monoclinic Ga<sub>2</sub>Pd<sub>8</sub>Ni [C2/m]; r2SCAN; ħω_p: 4.15 eV; rms electron group velocity at E<sub>F</sub>: 4.22 ×10⁵ m/s; product of resistivity and mean free path: 14.6 ×10⁻¹⁶ Ω m²; min. plasma freq.: 3.72 eV; highest plasma frequency ω<sub>p</sub> in any direction: 4.68 eV; ρλ along the most favorable axis: 12.8 ×10⁻¹⁶ Ω m²